r2SCAN predicts that a-Al$_2$O$_3$/a-InGa$_3$Zn$_2$O$_8$ interface with a nearby oxygen vacancy (layer: amorphous Al$_2$O$_3$, distance from interface 1: 5.2 Å, bonded atoms: 4 Al) (remark: one site in one model; one charge is only metastable; the same calculation in HSE06 missed its lab check) has a thermodynamic transition level ε(+1/0) relative to the valence band maximum of amorphous InGa$_3$Zn$_2$O$_8$ of 2.81 eV.